Computed values

Ge-O bond-breaking step in wet etching of GeO$_2$ (modeled by the Ge(OGeH$_3$)(OH)$_2$-OGeH$_3$ cluster) by liquid water, 3 further explicit waters, in pure water, associative path by r2SCAN-D4/SMD//B3LYP-D4 (remark: this method missed its lab check) => Gibbs energy barrier at 25 °C (largest rise from the reactants or any minimum reached first) 47.1 kJ/mol, log10 of the Eyring rate per bond in s⁻¹ (25 °C, in pure water) 4.5
reaction Ir(CH$_2$CHCH$_2$)$_2$* → Ir(CH$_2$CHCH$_2$)* + CH$_2$CHCH$_2$* on Si-terminated IrSi(011) (axes b < a < c) by harmonic transition-state theory on rev-vdW-DF2 (remark: this method missed its lab check on barriers; the barrier may be too low, as DFT didn't follow the whole path) => log10 of the forward rate constant in s⁻¹ (200 °C) 9.3, log10 of the forward rate constant in s⁻¹ (300 °C) 10.2, log10 of the forward rate constant in s⁻¹ (400 °C) 10.8, log10 of the backward rate constant in s⁻¹ (300 °C, per site at unit coverages) 4.0
gas-phase reaction HfCpCl3 + Si(NH2)(OSiH3)3 → Hf(NHSi(OSiH3)3)Cl3 + CpH, second reactant: a molecular model of an amino group on oxide; surface modeled: silicon oxynitride by ωB97X-D3(BJ) (remark: the new group bends back onto the metal, which a surface may not allow) => Hf-N distance (new bond in the first product) 2.05 Å, Hf-N Mayer bond order (new bond in the first product) 1.00, Hirshfeld charge on the Hf in the first product 0.65 e
surface step H$_2$* + F* → HF* + H* on an Mo(110) slab carrying 7.1 preadsorbed F atoms per nm², 1.12 nm² cell by rev-vdW-DF2 (remark: not checked against measurements; the layer rearranges into a higher form than its reference, and a lower one may exist; an adsorbed state may be short-lived) => reaction energy (each species adsorbed separately) 0.33 eV
SiBr$_2$Cl$_2$ adsorbed on the TiSi$_2$ (131) facet terminated by silicon and titanium (C54 structure, a axis shortest, c axis longest) by rev-vdW-DF2 (remark: this method missed its lab check on binding energies; some starts fell apart, so it may be short-lived) => harmonic free energy of adsorption at 10 Pa (200 °C) 0.40 eV, harmonic free energy of adsorption at 10 Pa (300 °C) 0.66 eV, harmonic free energy of adsorption at 10 Pa (400 °C) 0.91 eV
AlN(10$\bar{1}$0) with OH on every surface Al and H on every surface N, one per atom, reaction O-H* + SiMe3(NMe2) → O-SiMe3* + HNMe2 (first ligand exchange), 0.93 nm² cell by HSE06-D3(BJ)//r2SCAN+rVV10 (remark: r2SCAN+rVV10 missed its lab check on barriers) => activation barrier (from the adsorbed state) 1.04 eV, transition-state energy (relative to the separated reactants) 0.26 eV, reverse barrier (from the adsorbed products) 1.59 eV, overall barrier (largest rise from any state to a later one, desorption included) 1.04 eV
tetragonal Pt$_2$SrAs$_2$ (#129), r2SCAN structure by r2SCAN + Boltzmann transport with a constant mean free path (remark: this method missed its lab check; so anisotropic that a polycrystal's value can lie far from the mean) => apparent carrier density from the size of the mean Hall coefficient at 295 K 2.76 ×10²² cm⁻³, Hall mobility at 295 K per nm of mean free path 1.42 cm²/(V s)
wurtzite GaN (#186), gallium-site zinc, charge -1, no free-carrier scattering, 1e20 defects/cm³ by r2SCAN + T-matrix and Boltzmann transport (remark: this method missed its lab check on dopants that give free carriers) => mean phonon-defect scattering rate from the mass change alone (1 THz) 0.00018 ns⁻¹, mean phonon-defect scattering rate from the mass change alone (1.5 THz) 0.00092 ns⁻¹, mean phonon-defect scattering rate from the mass change alone (2 THz) 0.0031 ns⁻¹, mean phonon-defect scattering rate from the mass change alone (3 THz) 0.019 ns⁻¹, mean phonon-defect scattering rate from the mass change alone (4 THz) 0.11 ns⁻¹, mean phonon-defect scattering rate from the mass change alone (6 THz) 0.59 ns⁻¹
HF-mediated Ge–Si bond scission in the SiGe model cluster GeF$_3$-SiH$_3$ in water, 3 further explicit waters, etchant at 1 mol/L, associative path by ωB97M-V/SMD//B3LYP-D4 (remark: this method missed its lab check) => Gibbs energy of the reactant complex relative to the separated reactants (25 °C) 14.6 kJ/mol, Gibbs energy of the first transition state relative to the separated reactants (Ge-F forms and H transfer, 25 °C) 17.3 kJ/mol, Gibbs energy of the intermediate relative to the separated reactants (adduct, 25 °C) 8.5 kJ/mol, Gibbs energy of the second transition state relative to the separated reactants (Ge-O forms, Ge-Si breaks and H transfer, 25 °C) 180.7 kJ/mol, Gibbs energy of the product complex relative to the separated reactants (25 °C) -22.8 kJ/mol
a rearranged form of fluorinated rutile TiO2(110), with terminal F and bridging F, after replacing 5.2 O per nm² by 2 F each, 1.15 nm² cell by RPBE//r2SCAN+rVV10 (remark: a rebuilt layer, which a real surface needn't reach; sensitive to the slab's thickness) => shift of the vacuum level from the unmodified surface (against the potential deep in the slab) 0.40 eV
cubic AlIn$_3$As$_4$ (#215), indium-site chromium, an ordered alloy by r2SCAN+rVV10 with HSE06 band edges (remark: this method missed its lab check on levels) => zero phonon line (electron capture at charge +1) 0.75 eV
P at the Rh(111)‖3C-SiC(111) coincidence interface, SiC being Si-terminated, most stable interstitial site, one solute atom per 0.75 nm², matched at 4:3 surface cells, rotated by 30°, SiC strained by 0.7% and 0.7% by r²SCAN (remark: not checked against measurements; an idealized interface, with no sites tried inside the SiC) => segregation energy from a substitutional site in bulk Rh (negative if bound) 0.17 eV
(111) surface of rhodium carrying 9.1 F per nm² on the terrace, etch step *RhF2 + *F → RhF3(g) (the Rh is an adatom, and takes F from the terrace), 0.99 nm² cell by r2SCAN+rVV10 (remark: its electronic state is in doubt; r2SCAN+rVV10's magnetism here may be an artefact; the open-shell product is less sure) => zero-point correction to the reaction energy (to the separated products) -0.02 eV
reaction 1/2 [RhCl(CO)2]2(g) + 2 AlI3(g) → RhAl(s) + AlClI2(g) + 2 CO(g) + 2 I2(g) by rev-vdW-DF2 (remark: this method missed its lab check, putting depositions too far uphill) => electronic reaction energy 2.12 eV, reaction free energy with each gas at 1 bar (200 °C) 0.46 eV, reaction free energy with each gas at 1 bar (300 °C) 0.14 eV, reaction free energy with each gas at 1 bar (400 °C) -0.17 eV
a-In–Ga–Zn–O with cation ratio In:Ga:Zn = 1:3:2, Zn atom (bonded to 5 O; to 4 O without the defect; 3.91 Å from the defect) at an O vacancy (charge 0; the missing O was bonded to 1 In, 1 Ga and 1 Zn; nearest metals Zn at 1.5 Å, Ga at 1.6 Å, In at 2.5 Å, Ga at 3.1 Å and Ga at 3.1 Å) by HSE06 on r2SCAN geometries (remark: such values missed their lab check; a learned potential made the glass; the sign means little, as η is near 1) => quadrupole coupling C_Q of ⁶⁷Zn -10.4 MHz
gaseous VO(OiPr), name: isopropoxooxovanadium by ωB97X-D3(BJ) => shortest V-O distance (center to ligand) 1.593 Å, longest V-O distance (center to ligand) 1.834 Å, O-V-O angle 155 degrees
rocksalt MgO with 2 Mg replaced by Be in a supercell of 16 formula units, one quasi-random cell, (001) film at -2% biaxial strain, space group P1, pseudocubic axes a ≤ b, single domain at 0 K and fixed strain by GGA-PBEsol (remark: the same calculation in r2SCAN+rVV10 missed its lab check; r2SCAN+rVV10 misses the rise in permittivity seen in real (Be,Mg)O films) => mean static permittivity 10.5, static permittivity normal to the film 12.1, static permittivity along a 9.15, static permittivity along b 10.4, static permittivity along c 12.1
orthorhombic CoLuGe$_2$ (#63), r2SCAN structure, axes a < c < b by r²SCAN => ballistic conductance per area (across the (111) plane) 0.676 ×10¹⁵ S/m²
amorphous InGaZnO4 (cooled at 270 K/ps), O atom (bonded to 2 Ga and 1 Zn; to 2 Ga and 2 Zn without the defect; 3.55 Å from the defect) at an O vacancy (charge 0; the missing O was bonded to 1 In, 1 Ga and 1 Zn; nearest metals Zn at 1.3 Å, Ga at 2.0 Å, In at 2.4 Å, Ga at 3.2 Å and Ga at 3.5 Å) by r²SCAN (remark: not checked against measurements; a learned potential made the glass; with the core hole its sign may differ) => initial-state O 1s binding-energy shift (relative to its element's mean in the defect-free film) 0.55 eV, initial-state O 1s binding-energy shift (relative to the same atom without the defect) -0.30 eV
quartz (SiO$_2$) (#154), pair made of silicon-site phosphorus and silicon-site phosphorus, charge +1, spin 1/2, about C1 symmetry, nucleus: P with 4 O at 1.50 to 1.55 Å, part of the defect, 3.19 Å from the atom with the most spin by HSE (remark: this charge is never the stable one) => net spin on the atom (in its Voronoi cell) 0.013 electrons, net s spin on the atom (in its PAW sphere) 0.002 electrons, net p spin on the atom (in its PAW sphere) 0.006 electrons, net d spin on the atom (in its PAW sphere) 0.008 electrons
Si2N2O (Cmc21), Zn on Si's site, charge +1, spin 3/2, about C1 symmetry, nucleus: Si with 1 O at 1.61 Å and 3 N at 1.70 to 1.74 Å, 1.74 Å from the atom with the most spin, mean of 3 alike by HSE (remark: not fully relaxed) => net spin on the atom (in its Voronoi cell) -0.001 electrons, net s spin on the atom (in its PAW sphere) -0.004 electrons, net p spin on the atom (in its PAW sphere) -0.009 electrons, net d spin on the atom (in its PAW sphere) 0.004 electrons
t-phase Hf$_{0.5}$Zr$_{0.5}$O$_2$ (P42/nmc) with 18.8% In (cation-site basis) and 4.69% compensating O vacancies (O-site basis), stress-free, one quasi-random Hf13Zr13In6O61 cell by LDA (remark: the same calculation in r2SCAN+rVV10 missed its lab check; the polar phase is strongly distorted; a more distorted form of the stress-free polar phase is lower; the tetragonal cell is distorted, and is tetragonal only on average; nearer to cubic than to tetragonal) => energy relative to the polar Pca21 phase -52.8 meV per formula unit
clean monoclinic WO$_3$(001), ordered monolayer of the amine C10H6F17N (R-NH2 → RNH2*, R = 1H,1H,2H,2H-perfluorodecyl), 1.84 molecules per nm², 1 per cell by BEEF-vdW on rev-vdW-DF2 geometries (remark: not checked against measurements) => reaction energy per molecule (from the uncoated surface and the gas, negative if favourable) -1.87 eV
ZrO$_2$ (polar orthorhombic, No. 29) doped with Ta on 6.25% of cation sites and N on 3.12% of anion sites, stress-free, one quasi-random Zr30Ta2O62N2 cell by HSE (remark: not checked against measurements) => lattice constant a 5.265 Å, lattice constant b 5.046 Å, lattice constant c 5.078 Å
(Sc, Ta) co-doped rutile TiO$_2$ with 1 Sc and 1 Ta on Ti sites in 16 formula units, lowest arrangement found, stress-free, space group Fmm2, the ideal rutile cell's axes a ≤ b by PBEsol on r2SCAN+rVV10 geometries (remark: this method missed its lab check; its symmetry isn't settled) => optical permittivity along a 7.07, optical permittivity along b 7.07, optical permittivity along c 8.33
cluster of 3 Ir atoms on the 2×1-reconstructed Si(100) surface with one F adsorbed on each dimer atom, lowest form found, including any reaction with the surface by rev-vdW-DF2 (remark: the same calculation in r2SCAN+rVV10 missed its lab check; may include a change of the surface itself; an atom lies within the surface; it reacts with the surface, and a lower structure may well be missing) => energy per atom relative to the bulk metal 0.45 eV, binding energy per atom against free atoms (positive if bound) 7.26 eV
tetragonal ZrO$_2$ (#137), zirconium-site gallium by r2SCAN with HSE06 band edges (remark: a charge may not be stable; this method missed its lab check) => lowest stable charge -3 e
MeNH2 adsorbed on bare Ru(0001), coverage 0.99 per nm², intact by RPBE (remark: the same calculation in r2SCAN+rVV10 missed its lab check) => adsorption energy (negative if bound) -0.68 eV
tetragonal TiBaO$_3$ (#99), barium-site indium by HSE (remark: the perfect host is probably unstable at 0 K) => distance from the In atom to its nearest neighbour, O (charge +1) 2.15 Å, displacement of the In atom from the lattice site (charge +1) 0.84 Å, distance from the In atom to its nearest neighbour, O (charge 0) 2.26 Å, displacement of the In atom from the lattice site (charge 0) 0.67 Å, distance from the In atom to its nearest neighbour, O (charge -1) 2.66 Å, displacement of the In atom from the lattice site (charge -1) 0.17 Å
F atom loss from gaseous SbO$_2$F to form SbO$_2$ by PBE0-D3(BJ)//ωB97X-D3(BJ) (remark: not checked against measurements) => bond dissociation energy at 0 K 3.51 eV
zinc-blende SiC (3C, F-43m) with 3.7% As substitution on the Si sublattice (1.8×10²¹ dopants/cm³), periodic array of neutral dopants, at the undoped r2SCAN lattice, no spin-orbit coupling by LAK on r2SCAN geometries (remark: not checked against measurements) => Fermi level above the conduction band edge (undoped host with as many electrons in jellium) 0.699 eV
S atom elimination from MoSF$_2$ upon gas-phase electron capture to leave the MoF$_2$⁻ anion by CCSD(T)//ωB97X-D3(BJ) (remark: not checked against measurements; a large triples correction; a ground state's spin is unsure) => thermochemical threshold energy at 0 K 3.27 eV